First-principles data

compound & space group & system & theory & remark & result & lab value \\
\hline
GaZnPd4Sc2 & P4/mmm & - & HSE06 & doubtful: it includes the strain energy of another functional's geometry & energy of formation -1.0 eV per atom & - \\
AgAuZrMg & F-43m & - & PET-OMat-S (machine-learned potential) & - & volume 19 Å³ per atom & - \\
WCdN2 & P63mc & - & HSE06 & - & density of states within about 0.2 eV of the Fermi level 0.113 states/eV per atom & - \\
TaBiBa2O6 & R-3 & - & PBEsol & doubtful: two programs disagree under PBEsol & static permittivity 93 & - \\
NbCaSbO6 & Cm & - & r²SCAN & - & lowest optical phonon at the zone centre (negative if imaginary) 136.9 cm⁻¹; mean electronic relative permittivity 3.761; long-wavelength refractive index (mean over directions) 1.939 & - \\
VCu5 & Cmmm & - & PBEsol & not the ground state & energy of formation 0.2 eV per atom & - \\
Sn3Si7 & I-4m2 & keeping the Ge3Si7 lattice & HSE06 & - & theoretical band gap 0.0 eV & - \\
Ba2Zn4BiP3 & C222 & - & HSEsol & - & density of states within about 0.4 eV of the Fermi level 0.259 states/eV per atom & - \\
SiTe2 & Ibam & (001) plane strained biaxially by +1.5% & LDA & - & theoretical smallest direct gap 0.229 eV & - \\
zinc-blende ZnSe & F-43m & at 2 GPa & LDA & - & mean electronic relative permittivity 7.493; long-wavelength refractive index (mean over directions) 2.737; birefringence (extraordinary less ordinary index) 0.000 & ZnSe (F-43m) at ambient pressure: refractive index 2.4 (mean value); ZnSe (cubic, F-43m) at ambient pressure: electronic permittivity 5.9 \\
Au2Cs6IBr3 & C2 & - & DD-r²SCANH & - & theoretical smallest direct gap 5.214 eV & - \\
SnCsH & Ama2 & - & BEEF-vdW & - & bulk modulus 11 GPa & - \\
CuPdSc & Cmcm & - & PET-OMat-S (machine-learned potential) & without LO-TO splitting & top optical phonon 234 cm⁻¹ & - \\
NaPSe2 & R-3m & - & HSE06 & - & density 4.131 g/cm³; mean distance to the nearest neighbour 2.694 Å; lattice constant a 3.767 Å; lattice constant c 20.79 Å; mean distance from the P site to its 6 nearest neighbours 2.596 Å & - \\
SnSrP2O8 & C2/m & - & r²SCAN & doubtful & hole mass (harmonic mean over directions) 2.056 m_e & - \\
Mo2CSi & Imm2 & - & r²SCAN+rVV10+SOC & - & energy of formation 0.1 eV per atom & - \\
In2AgSr & R3m & - & PBEsol & - & resistivity times mean free path, ρλ (mean over directions) 17.62 10⁻¹⁶ Ω m²; resistivity times mean free path, ρλ (in the basal plane) 16.41 10⁻¹⁶ Ω m²; resistivity times mean free path, ρλ (along c) 20.69 10⁻¹⁶ Ω m²; Poisson's ratio (Hill average) 0.301; longitudinal speed of sound in a polycrystal 3.271 km/s; transverse speed of sound in a polycrystal 1.744 km/s & - \\
PbV5 & Cmmm & - & HSE12s & - & volume 15 Å³ per atom & - \\
LaBaS2F & P4/nmm & (100) plane strained biaxially by +1% & revPBE0 & - & lowest optical phonon at the zone centre (negative if imaginary) 17.43 cm⁻¹ & - \\
AlAgSe2 & P-4m2 & (001) plane strained biaxially by -1.2% & r²SCAN & - & lattice constant a 3.891 Å; lattice constant c 6.419 Å; density 5.003 g/cm³; mean distance to the nearest neighbour 2.465 Å; shortest distance from Al to its first shell of neighbours 2.404 Å; longest distance from Al to its first shell of neighbours 2.404 Å & unstrained AlAgSe2 (chalcopyrite, I-42d): density 5.07 g/cm³ (X-ray) \\
Sr2OPo & P4/nmm & - & r²SCAN & - & mean electron mass 0.34 electron masses & - \\
CaRbCsCl4 & I4mm & +2.4% (001) biaxial strain, out-of-plane dimension fixed & r²SCAN & - & energy relative to the unstrained cell 5.861 meV/atom; mean in-plane stress, positive in tension 1.053 GPa & - \\
B4P2AsSb & Pmm2 & - & GFN1-xTB (tight binding) & - & shear modulus (Hill average) 115.9 GPa; Young's modulus (Hill average) 275.3 GPa; Poisson's ratio (Hill average) 0.188; Vickers hardness (empirical estimate) 17.50 GPa; longitudinal speed of sound in a polycrystal 8.000 km/s; transverse speed of sound in a polycrystal 4.957 km/s & - \\
W3Si4 & I4/mmm & - & MS0 & - & energy of formation -0.1 eV per atom & - \\
Na2CuAsSe4 & I-42m & on the lattice of Na2CuAsS4 & r²SCAN & - & lowest optical phonon at the zone centre (negative if imaginary) 10.16 cm⁻¹ & - \\
rutile SnO2 & P42/mnm & -3.6% (100) biaxial strain, out-of-plane dimension fixed & PET-OMat-S+D3(BJ) (machine-learned potential) & - & energy relative to the unstrained cell 45.61 meV/atom; mean in-plane stress, positive in tension -16.04 GPa & - \\
BiAlCdSe & R3m & - & PET-OMAD-S (machine-learned potential) & - & elastic constant C44 14.92 GPa; Poisson's ratio (Hill average) 0.329; longitudinal speed of sound in a polycrystal 3.366 km/s; transverse speed of sound in a polycrystal 1.701 km/s; elastic Debye temperature 183.0 K & - \\
Mg3HgZn2Te6 & P3m1 & - & r²SCAN & - & mean electron mass 0.13 electron masses & - \\
Pd2NiNa2Se4 & Fmmm & - & r²SCAN+rVV10 & - & theoretical band gap 0.2 eV & - \\
Au2LiCsF8 & Imm2 & - & PBEsol & without LO-TO splitting & top optical phonon 607 cm⁻¹ & - \\
TaSb2 & Immm & - & HSEsol+SOC & - & density of states within about 0.2 eV of the Fermi level 0.650 states/eV per atom & - \\
Sb4SeTe5 & C2/m & - & LDA & - & energy of formation -0.1 eV per atom & - \\